LaNdH6 (R-3m, #166) by DFT (PBE) => ΔH_f -0.58 eV per atom
Sc2MnGeTe5 (P3m1, #156) by rev-vdW-DF2 => ΔH_f -0.67 eV per atom
Cs2PbSnBr6 (P4/mmm, #123) by DFT (PBE) => ΔH_f -1.36 eV per atom
vanadium pentoxide (P-1, #2) by r2SCAN+D3(BJ)-ATM => ΔH_f -2.43 eV per atom [observed: V2O5 (orthorhombic, Pmmn): formation enthalpy -1558 kJ/mol, or -2.307 eV/atom (298 K)]
AuCdGe8 (Cmmm) by DFT (PBEsol) => ΔH_f 0.16 eV per atom
CaCd2 (P6/mmm, #191) by DFT (PBEsol) => ΔH_f -0.34 eV per atom
ordered InAs0.5Sb0.5 (P3m1, #156) by r2SCAN+D3(BJ) (remark: doubtful: it includes the strain energy of another functional's geometry) => ΔH_f -0.26 eV per atom
tantalum nitride (P63/mmc, #194) by DFT (PBEsol) => ΔH_f -1.49 eV per atom [observed: TaN (phase not stated): formation enthalpy -58.2 kcal/mol (298 K)]
Ru4SiPd (P-6m2, #187) by PET-OMat-S (machine-learned potential) => ΔH_f 0.17 eV per atom
ordered GaSn0.75Ge0.25 (I-42m, #121) by DFT (PBEsol) => ΔH_f 0.05 eV per atom
NbAlB4 (Pmmm, #47) by PET-OMat-S (machine-learned potential) => ΔH_f -0.33 eV per atom
GeBiSbS4 (I-4m2, #119) by PET-OMAD-S (machine-learned potential) => ΔH_f -0.23 eV per atom
W3HfSi5 (Cm) by TPSS (remark: doubtful: it includes the strain energy of another functional's geometry) => ΔH_f -0.28 eV per atom
CuPt-type In0.5Ga0.5As by DFT (LDA) => ΔH_f -0.24 eV per atom
Nb2W3 (Fmmm) by DFT (PBEsol) => ΔH_f -0.05 eV per atom
NiV2 (Fm-3m, #225) by DFT (r2SCAN) (remark: doubtful: it includes the strain energy of another functional's geometry) => ΔH_f 0.47 eV per atom